Simulation summary

With EAM (force field), we obtain for Fe2Ni3Pd5 (C2/m, monoclinic) a bulk modulus B0 of 167 GPa.
Calculations on Co4In3Zn (P4/mmm, tetragonal) with PET-OMat-S (machine-learned potential) yield a bulk modulus B0 of 131 GPa.
Calculations on TiCr2Co9 (P4/mmm) with MACE-MPA-0 (machine-learned potential) yield a bulk modulus B0 of 193 GPa.
With PET-OMat-S (machine-learned potential), we obtain for C5HfTi4 (R-3m, rhombohedral) a bulk modulus B0 of 241 GPa.
Calculations on CoPdPt (Imm2) with EAM (force field) yield a bulk modulus B0 of 253 GPa.
With DFT (r2SCAN), we obtain for Mo2NiRh (P4/mmm, tetragonal) a bulk modulus B0 of 270 GPa.
With MACE-MPA-0 (machine-learned potential), we obtain for In2O6W (I-42m, tetragonal) a bulk modulus B0 of 129 GPa.
With DFT (PBEsol), we obtain for CrGa (Pm-3m, cubic) a bulk modulus B0 of 113 GPa.
With DFT (PBEsol), we obtain for MnFe3Co3Pt (P4mm) (remark: not the ground state) a bulk modulus B0 of 180 GPa.
Calculations on NbW2 (Fd-3m) with PET-MAD-S 1.6 (machine-learned potential) yield a bulk modulus B0 of 228 GPa.
Calculations on MnRh3Sc2 (Cmmm, orthorhombic) with PET-OMat-S (machine-learned potential) yield a bulk modulus B0 of 139 GPa.
With PET-OMAD-S (machine-learned potential), we obtain for Si3V2Zr2 (C2/m, monoclinic) a bulk modulus B0 of 149 GPa.
With PET-OMat-S (machine-learned potential), we obtain for Hf5MnRh4 (P4/mmm) a bulk modulus B0 of 176 GPa.
With DFT (r2SCAN), we obtain for Cs4IrS4 (C2/m, monoclinic) (remark: not the ground state) a bulk modulus B0 of 16 GPa.
With SevenNet-0 (machine-learned potential), we obtain for Fe6GaIn (P4/mmm, tetragonal) (on the lattice of Fe6GaAl) a bulk modulus B0 of 183 GPa.
Calculations on MoS2Se2W (P-6m2, hexagonal) with GFN1-xTB (tight binding) (remark: doubtful: it relaxed to a cell whose proportions differ from the given one's by over 8%) yield a bulk modulus B0 of 55 GPa.
Calculations on Ce2Co2GeH2Sn (P4mm, tetragonal) with SevenNet-l3i5 (machine-learned potential) yield a bulk modulus B0 of 83 GPa.
With PET-OMAD-S (machine-learned potential), we obtain for As4HgIn4S (R3m, rhombohedral) a bulk modulus B0 of 54 GPa.
Calculations on In2Mg3Ni2 (R-3m, rhombohedral) with MACE-MPA-0 (machine-learned potential) yield a bulk modulus B0 of 59 GPa.
With PET-OMat-S (machine-learned potential), we obtain for CCr2GeLaSi (P4mm, tetragonal) a bulk modulus B0 of 128 GPa.
Calculations on TiPt4Al3 (P4/mmm) with PET-OMat-S (machine-learned potential) yield a bulk modulus B0 of 182 GPa.
With DFT-LDA, we obtain for He (Fm-3m) (at 4 GPa) a bulk modulus B0 of 24 GPa.
With SevenNet-l3i5 (machine-learned potential), we obtain for CaInSbSe (R3m) a bulk modulus B0 of 30 GPa.
Calculations on Cd2Se3Te3Zn4 (P3m1, trigonal) with DFT (PBEsol) yield a bulk modulus B0 of 52 GPa.